Simulation summary

Compound & Functional & Remark & 0 K thermochemical limit for the reaction [eV] \\
\hline
the gas-phase dissociative electron attachment e⁻ + Al(NEtMe2) → Al⁻ + NEtMe2 & r2SCAN-D4//ωB97X-D3(BJ) & not checked against measurements & 0.13 \\
gas-phase ion-pair formation e⁻ + InMe(NH2) → In(NH2)⁺ + CH3⁻ + e⁻ & PBE0-D3(BJ)//ωB97X-D3(BJ) & not checked against measurements & 8.70 \\
dissociative electron attachment to gas-phase AlH$_3$(NH$_3$) producing AlH$_3$⁻ and NH$_3$ & CCSD(T)//ωB97X-D3(BJ) & not checked against measurements & 0.76 \\
the gas-phase dissociative electron attachment e⁻ + SnF(NH2)3 → Sn(NH2)3 + F⁻ & B2GP-PLYP-D3(BJ)//ωB97X-D3(BJ) & not checked against measurements & 1.62 \\
gas-phase ion-pair formation e⁻ + SnMe2 → SnMe⁺ + CH3⁻ + e⁻ & ωB97M-V//ωB97X-D3(BJ) & not checked against measurements & 9.04 \\
the gas-phase dissociative ionization e⁻ + HfCl2(NEtMe) → HfCl2 + NEtMe⁺ (rearranged) + 2 e⁻ & PBE0-D3(BJ)//ωB97X-D3(BJ) & not checked against measurements & 9.35 \\
the gas-phase ion-pair formation e⁻ + BMe2(PH3) → BMe2⁻ + PH3⁺ + e⁻ & ωB97M-V//ωB97X-D3(BJ) & not checked against measurements & 10.65 \\
electron-attachment-induced dissociation of gaseous SH into H⁻ and a neutral sulfur atom & B2GP-PLYP-D3(BJ)//ωB97X-D3(BJ) & not checked against measurements & 3.02 \\